Crystal & Symmetry & System & Functional & Remark & Result \\
\hline
tetragonal CoGaNb4 & P4/mcc, #124 & temperature: 300 & Boltzmann equation in r2SCAN & - & average phonon linewidth-to-frequency ratio at 300 K from the Boltzmann transport equation with r2SCAN 0.40 %; coherence fraction κC/(κP + κC) at 300 K from r2SCAN BTE calculations 1.24 % \\
LiPrO2 & P21/c & (11-1) surface, against: Si & band alignment in G0W0 (on r2SCAN's bands) & about 0.4 eV more on a face of like energy; 4f levels left out & G₀W₀ ionisation potential (IP) 5.43 eV; E_vac − E_CBM (G_0W_0) -0.27 eV; energy barrier for hole injection from silicon at the most stable face in one-shot GW -0.50 eV; minimum band offset relative to Si (G0W0) -0.50 eV \\
rhombohedral AuScSe2 & R-3m, #166 & (01-18) facet & r2SCAN+rVV10 & - & γ_surf 0.57 J/m^2 \\
monoclinic O7SrTi3 & P2_1/m, #11 & - & r²SCAN & - & heat of formation -3.38 eV atom⁻¹ \\